Calculated properties

Within optB88-vdW, tetragonal Ag4BN2Cl (space group P4/mmm) is found to have a formation energy of 0.06 eV per atom.
Within DFT-PBE, ScTaO4 (space group C2/c) is found to have a formation energy of -3.13 eV per atom.
Within PET-OMat-S (machine-learned potential), rhombohedral Li4AgInGe2 (space group R-3m) is found to have a formation energy of -0.26 eV per atom.
Within DFT-PBE, tetragonal RuFe2Pt (space group P4/mmm) (remark: doubtful: it includes the strain energy of another functional's geometry) is found to have a formation energy of -0.04 eV per atom.